Computed values

r²SCAN+rVV10//rev-vdW-DF2 gives an adlayer of iPr-amd on Al/Cu-terminated θ-CuAl2(101) (1.88 nm² cell, iPr-amd: N,N'-diisopropylacetamidinate) (remark: not checked against measurements; the surface itself rearranges; at best metastable in rev-vdW-DF2; may be far too high, as forms that rebuild the surface were set aside) a mean formation energy per adsorbate (2.7 per nm², against CH4(g), NH3(g) and H2(g)) of 7.54 eV.

optB88-vdW//rev-vdW-DF2 gives an adlayer of atomic F on Rh(100) (1.16 nm² cell) (remark: a forced packing, past saturation) a mean formation energy per adsorbate (18.9 per nm², against F2(g)) of -1.93 eV.

RPBE//rev-vdW-DF2 gives an adlayer of atomic O on Al-terminated Ni2Al3(10-11) (1.21 nm² cell) (remark: not checked against measurements) a mean formation energy per adsorbate (0.8 per nm², against O2(g)) of -4.14 eV, a mean formation energy per adsorbate (2.5 per nm², against O2(g)) of -4.15 eV and a mean formation energy per adsorbate (4.1 per nm², against O2(g)) of -4.05 eV.

rev-vdW-DF2 gives an adlayer of Cp on Al-terminated D023-ZrAl3(110) (2.45 nm² cell) (remark: not checked against measurements) a mean formation energy per adsorbate (0.4 per nm², against CH4(g) and H2(g)) of 4.89 eV, a mean formation energy per adsorbate (0.8 per nm², against CH4(g) and H2(g)) of 4.89 eV, a mean formation energy per adsorbate (2.0 per nm², against CH4(g) and H2(g)) of 4.92 eV, a mean formation energy per adsorbate (2.4 per nm², against CH4(g) and H2(g)) of 4.98 eV, a mean formation energy per adsorbate (2.9 per nm², against CH4(g) and H2(g)) of 5.03 eV and a mean formation energy per adsorbate (3.3 per nm², against CH4(g) and H2(g)) of 5.15 eV.

r²SCAN+rVV10//rev-vdW-DF2 predicts that the iridium (100) surface with adsorbed NH (1.19 nm² cell) has a mean formation energy per adsorbate (0.8 per nm², against NH3(g) and H2(g)) of -0.33 eV, a mean formation energy per adsorbate (3.4 per nm², against NH3(g) and H2(g)) of -0.31 eV, a mean formation energy per adsorbate (5.0 per nm², against NH3(g) and H2(g)) of -0.09 eV, a mean formation energy per adsorbate (6.7 per nm², against NH3(g) and H2(g)) of 0.02 eV, a mean formation energy per adsorbate (8.4 per nm², against NH3(g) and H2(g)) of 0.08 eV and a mean formation energy per adsorbate (10.1 per nm², against NH3(g) and H2(g)) of 0.12 eV.

optB88-vdW//rev-vdW-DF2 predicts that CH₃C* on Al/Cu-terminated η2-CuAl(001) (b < c < a) (1.23 nm² cell) (remark: not checked against measurements) has a mean formation energy per adsorbate (0.8 per nm², against CH4(g) and H2(g)) of 2.08 eV and a mean formation energy per adsorbate (4.1 per nm², against CH4(g) and H2(g)) of 2.10 eV.

r²SCAN+rVV10//rev-vdW-DF2 predicts that atomic nitrogen adsorbed as a layer on Si/Ti-terminated Ti₅Si₃(0001) (1.44 nm² cell) (remark: not checked against measurements; the surface itself rearranges; run without spin, with rev-vdW-DF2's change with spin added; may be far too high, as forms that rebuild the surface were set aside) has a mean formation energy per adsorbate (16.7 per nm², against N2(g)) of -1.69 eV.

r²SCAN+rVV10//rev-vdW-DF2 gives an adlayer of NiCp on Ni/Si-terminated NiSi(010) (axes b < a < c) (1.73 nm² cell) (remark: not checked against measurements) a mean formation energy per adsorbate (0.6 per nm², against Ni(s), CH4(g) and H2(g)) of 4.38 eV, a mean formation energy per adsorbate (1.2 per nm², against Ni(s), CH4(g) and H2(g)) of 4.65 eV, a mean formation energy per adsorbate (1.7 per nm², against Ni(s), CH4(g) and H2(g)) of 4.80 eV, a mean formation energy per adsorbate (2.3 per nm², against Ni(s), CH4(g) and H2(g)) of 4.87 eV, a mean formation energy per adsorbate (2.9 per nm², against Ni(s), CH4(g) and H2(g)) of 4.95 eV and a mean formation energy per adsorbate (3.5 per nm², against Ni(s), CH4(g) and H2(g)) of 5.09 eV.